thermal ALD, film: Mo3Si, starting surface: Mo3Si(110), Si-terminated, pulse sequence: MoO2Br2, SiHCl3, H2 (doses: 10 Pa for 2 s then 100 Pa for 10 s then 100 Pa for 10 s, with 5 s purges) was studied in a mean-field microkinetic model on optB88-vdW//rev-vdW-DF2 (worse than guessing on published processes) (remark: this model missed its lab check; some by-products' volatility is assumed; saturation is unsure, as dense layers rebuild the surface; self-limited growth, off the film's composition, with solid SiO2 favoured; the amount may depend on the film's assumed reach; the cycles swing, perhaps falsely, and their mean is taken), where its net number of Mo atoms deposited per unit area per cycle at 400 °C equals 1.1 atoms/nm² and its net number of Si atoms deposited per unit area per cycle at 400 °C equals 3.3 atoms/nm².

Within a mean-field microkinetic model on rev-vdW-DF2 (worse than guessing on published processes), thermal ALD of Mo on Mo(111) using MoCl4 and NH3 (doses: 10 Pa for 2 s then 100 Pa for 10 s, with 5 s purges) (remark: this model missed its lab check; saturation is unsure, as dense layers rebuild the surface; self-limited growth) is found to have a net number of Mo atoms deposited per unit area per cycle at 400 °C of 0.75 atoms/nm².

Within a mean-field microkinetic model on optB88-vdW//rev-vdW-DF2 (worse than guessing on published processes), the thermal ALD process for MoSi2 with MoBr4 as the first precursor and SiH4 as the second reactant on Si-terminated tetragonal MoSi2(112) (doses: 10 Pa for 2 s then 100 Pa for 10 s, with 5 s purges) (remark: this model missed its lab check; growth from the precursor alone may be false; some by-products' volatility is assumed; saturation is unsure, as dense layers rebuild the surface; self-limited growth; the amount may depend on the film's assumed reach) is found to have a net number of Mo atoms deposited per unit area per cycle at 400 °C of 13 atoms/nm² and a net number of Si atoms deposited per unit area per cycle at 400 °C of 27 atoms/nm².